the reaction MoO2(C2H5)Cl* → MoO2Cl* + C2H5* on Mo(110)
functional: harmonic transition-state theory on optB88-vdW//rev-vdW-DF2
remark: the same calculation in rev-vdW-DF2 missed its lab check on barriers; the barrier may be too low, as DFT didn't follow the whole path; an earlier saddle may be higher
log10 of the rate constant of the forward reaction in s⁻¹ at 200 °C: 9.0
log10 of the rate constant of the forward reaction in s⁻¹ at 300 °C: 9.6
log10 of the rate constant of the forward reaction in s⁻¹ at 400 °C: 10.1
log10 kb (s⁻¹ per site, unit coverages) at 300 °C: 6.9